Calculated properties

Ba2Au4Zn3Ga (space group P-4m2, tetragonal), biaxial ε_∥ = +1.5%, (001) plane | GGA-PBEsol | D(E) averaged from about 0.2 eV below to about 0.2 eV above E_F: 0.419 states/eV per atom | ⟨σ_∥⟩ (tension positive): 0.494 GPa
KBiF6 (space group R-3) | GGA-PBEsol | softest optical mode frequency at q = 0 (negative if unstable): 63.66 cm-1
CaInAlSe4 (space group I-4), -2% biaxial strain in the (100) plane | OFR2 | average electron effective mass: 0.29 mₑ
aluminium monoselenide, two-dimensional crystal | rev-vdW-DF2 | E_vac − E_VBM: 6.11 eV